DFT results

Compound; Space group; Case; Theory; Remark; Result
tetragonal Br4In2Se; I4/mmm, tetragonal; -; DFT-PBEsol; -; "hole mass (harmonic mean over directions) 0.285 m_e; shear modulus (Hill average) 7.07 GPa; Young's modulus (Hill average) 18.42 GPa; elastic constant C11 27.43 GPa; elastic constant C12 10.26 GPa"
CdHg3Sb4As4; R3m; -; PET-OMat-S (machine-learned potential); doubtful: it relaxed to a cell whose proportions differ from the given one's by over 8%; "shear modulus (Hill average) 8.92 GPa; Young's modulus (Hill average) 22.74 GPa; elastic constant C11 44.38 GPa; elastic constant C12 17.62 GPa; elastic constant C13 10.15 GPa; elastic constant C33 14.38 GPa"
tetragonal Al4GaN5; I4/m, tetragonal; at 4 gigapascals; DFT (r2SCAN); -; volume 8 Å³/atom
hexagonal AlInSc4; P-6m2, hexagonal; -; PET-OMat-S (machine-learned potential); -; lowest optical phonon at the zone centre (negative if imaginary) 60.61 cm⁻¹
cubic gallium orthoniobate; F-43m, cubic; +1.5% [110] uniaxial strain; DFT (LDA); -; "mean electronic relative permittivity 2.461; long-wavelength refractive index (mean over directions) 1.569"
orthorhombic AuCaP; Cmcm, orthorhombic; -; DFT-PBEsol; -; "density 7.326 g/cm³; mean distance to the nearest neighbour 2.671 Å; mean distance from P to its 3 nearest neighbours 2.444 Å"
tetragonal AuMgZn2; I4/mmm, tetragonal; -; PET-MAD-S 1.6 (machine-learned potential); -; lowest optical phonon at the zone centre (negative if imaginary) 102.2 cm⁻¹
orthorhombic In3P2Sb; Imm2, orthorhombic; -; hybrid DFT (HSE06); -; electron effective mass 0.05 m_e